At the PBEsol level, AgPb(110) (space group Pm-3m) (film thickness 12.9 Å) shows a DOS within ~0.2 eV of EF of 0.407 states/eV per atom.
At the PBEsol level, ordered Ge0.25Si0.75(100) (space group Fmm2) (H-terminated 7.8 Å slab) shows an E_vac − E_VBM of 4.8 eV.
According to PBEsol, PtPdSi(100) (space group I-4m2) (film thickness 8.1 Å) has an E_vac − EF of 5.1 eV.
According to r2SCAN+rVV10, InGaScSb3 (space group I4mm) has a DOS within ~0.4 eV of EF of 0.424 states/eV per atom.